{"compound": "PbMn2Sc2Si", "space_group": "Imma", "method": "PBEsol", "DOS within ~0.4 eV of EF [states/eV per atom]": 0.792, "spin polarization near the Fermi level [%]": -16.58, "G_VRH [GPa]": 48.28, "Hill Young's modulus EH [GPa]": 125.5, "highest zone-center phonon frequency of the computed cell [cm-1]": 337.7, "maximum local spin moment [μ_B]": 2.206}
{"compound": "CoRu3", "space_group": "P6_3/mmc", "system": "(10-10) facet, 4.6 Å thin film", "method": "PBEsol", "average distance from each atom to its closest neighbor [Å]": 2.498, "vertical distance between the film's topmost and bottommost nuclei [Å]": 2.786, "minimum interatomic distance [Å]": 2.492}
{"compound": "FeAlCa6O2", "space_group": "Fm-3m", "method": "LDA", "remark": "doubtful", "volume per atom [A^3/atom]": 20.5}
{"compound": "Mo3Ir", "space_group": "Pm-3n", "system": "Ga substituting for Mo, 1 in 24", "method": "optPBE-vdW", "DOS within ~0.4 eV of EF [states/eV per atom]": 1.059}
{"compound": "NiNbGe", "space_group": "Pnma", "system": "(0 1 0) facet, 7.5 Å thin film", "method": "r2SCAN", "DOS within ~0.2 eV of EF [states/eV per atom]": 0.844}
{"compound": "Bi2CoTi4", "space_group": "I4/mcm", "system": "(1 0 1) facet, 10.9 Å thin film", "method": "PBEsol", "workfunction [eV]": 3.79}
{"compound": "Sc2AlN3", "system": "(100) film, about 11 Å thick ({211} on the underlying cubic axes), with In for the outermost Sc", "method": "EV93", "DOS within ~0.2 eV of EF [states/eV per atom]": 0.450}
{"compound": "Hg2MgTe3", "space_group": "Cmc2_1", "method": "LDA", "remark": "doubtful: it includes the strain energy of another functional's geometry", "formation enthalpy [eV atom⁻¹]": -0.35}
{"compound": "CaSrSi", "space_group": "F-43m", "system": "(1 1 0) facet, 12.9 Å thin film", "method": "MS-PBEl", "EA [eV]": 2.47}
{"compound": "Fe2PtPdNi2", "space_group": "P4/mmm", "method": "PBEsol", "volume per atom [A^3/atom]": 12.4}
{"compound": "AgPd2Sc2", "space_group": "P4/mbm", "system": "(1 0 0) facet, 7.3 Å thin film", "method": "HISS", "calculated energy band gap [eV]": 0.00}
{"compound": "Co4WTi5", "space_group": "P4/mmm", "method": "r2SCAN+rVV10", "formation enthalpy [eV atom⁻¹]": -0.22}